CsLiPuTe3 (#63)
functional: r²SCAN+rVV10
field gradient Vzz (Cs): 3.62 ×10²¹ V/m²
field gradient's asymmetry (Cs): 0.04
quadrupole coupling size (Cs): 0.300 MHz
highest NQR line (Cs): 0.064 MHz
field gradient Vzz (Li): -0.045 ×10²¹ V/m²
field gradient's asymmetry (Li): 0.79